orthorhombic ordered Mg0.25Zn2.75Ni2Ge(001) [Imm2] by RPBE (remark: on the Ni2Zn side of (001), C next to Ni, O to Mg, Ni and Zn) => DFT-RPBE energy of side-by-side CO2 dissociation products -0.10 eV
orthorhombic NaNi34Zn23GaGe5(001) [Cmmm] by RPBE (remark: on the NaNi4Zn2Ge side of (001), C next to Ni, O to Na, Ni and Zn) => DFT-RPBE energy of side-by-side CO2 dissociation products -0.14 eV
orthorhombic Pd4PtIn2Al(201) [Pbam] by RPBE (remark: on (201), C next to Pd, O to Al and In) => DFT-RPBE energy of side-by-side CO2 dissociation products 0.54 eV